formula	symmetry	system	method	remark	result
Ti2SnO6	C2/c	-	r²SCAN	-	ρ 5.15 g/cm^3; energy relative to competing phases 20 meV per atom; E$_{coh}$ 6.12 eV per atom
HgSi2O5	P21/c	-	r2SCAN0	without LO-TO splitting	highest phonon wavenumber at q = 0 (without LO–TO splitting) 1198 cm-1
TlDySe$_2$	R$\bar{3}$m, No. 166	-	r2SCAN+rVV10	4f levels left out	calculated band gap 1.4 eV
LuCdF$_5$	Cc, No. 9	-	PBE0	-	heat of formation -3.4 eV per atom
CsTe$_2$O$_6$	R$\bar{3}$m, No. 166	-	r²SCAN	-	compression modulus 118 GPa
(210)-oriented NaAc$_3$GeTe$_3$ surface	Pm$\bar{3}$m, No. 221	-	r2SCAN+rVV10	-	surface energy σ 0.8 J/m2
W2OsN	P63/mmc	-	r²SCAN	-	ρ 18.94 g/cm^3; energy relative to competing phases 43 meV per atom; E$_{coh}$ 7.46 eV per atom; density of states at the Fermi level 0.28 per eV per atom
SrNdGaGeO$_6$	P$\bar{1}$, No. 2	-	r²SCAN	-	heat of formation -2.7 eV per atom
Lu$_9$Fe$_5$C$_9$	P2$_1$/m, No. 11	-	r²SCAN	-	mean atomic volume 14 Å^3/atom
Pb$_2$GeTa$_4$O$_{13}$	P2$_1$, No. 4	temperature: 300	r²SCAN	-	τ$_{4ph}$⁻¹/τ$_{tot}$⁻¹ for heat-carrying modes (r2SCAN-BTE, T = 300 K) 15.5 %; MFP below which phonons contribute 50% of κ$_{lat}$ at 300 K (r²SCAN, BTE) 3.4 nm
PbTe	P6$_3$/mmc, No. 194	temperature: 300, bands: hse06, carriers: holes, doping: 19	phonons at Γ and the response to a field (r2SCAN+rVV10)	-	static dielectric constant used in AMSET 180.3; effective polar phonon energy 15 meV
CuBS2	Pna21	-	HSE	-	mean atomic volume 14 Å^3/atom